Crystal & Symmetry & Case & Method & Energy relative to the unstrained cell [meV/atom] & Mean in-plane stress, positive in tension [GPa] \\
\hline
ferroelectric LiTaO₃ & R3c & +3.6% biaxial strain parallel to (0001), zero out-of-plane strain & PBE & 19.33 & 7.335 \\